Within r2SCAN+rVV10, a gain peak (mostly the O-H stretch of weakly hydrogen-bonded OH bonded to Ga and In) in the infrared difference spectrum (after less before, reacting groups only, field normal to the surface, 20 cm-1 line width) of the step O-H* + Si2Cl6 → O-Si(SiCl3)Cl2* + HCl (SiCl3 = trichlorosilyl) on amorphous InGaZnO4 with 6.9 OH per nm² (1.2 nm² cell) (remark: not checked against measurements; one small patch, and a learned potential made the glass; the product may have lower forms) is found to have an increase in infrared intensity per cell (equivalent single line of the same height) of 53 km/mol. A gain peak (mostly the Si-H stretch of SiH bonded to three Si) in the infrared difference spectrum (after less before, reacting groups only, field normal to the surface, 20 cm-1 line width) of the step SiH3CH3(g) → SiH2CH3* + H* (at neighbouring atoms of two dimers in one row (bare Si and bare Ge)) on (2×1) reconstruction of clean Si(001) (cell area 2.4 nm²) was studied in r2SCAN+rVV10 (remark: not checked against measurements; the product may have lower forms), where its increase in infrared intensity per cell (equivalent single line of the same height) equals 11 km/mol. Within r2SCAN+rVV10, a gain peak (mostly the O-H stretch of OH bonded to three Al) in the infrared difference spectrum (after less before, reacting groups only, field normal to the surface, 20 cm-1 line width) of the step O-H* + HfCl4 → O-HfCl3* + HCl on (1-102)-oriented α-Al2O3 with a hydroxylated surface (4.1 terminal and 4.1 bridging OH sites/nm²) (cell area 1.2 nm²) (remark: not checked against measurements; the product may have lower forms) is found to have an increase in infrared intensity per cell (equivalent single line of the same height) of 11 km/mol.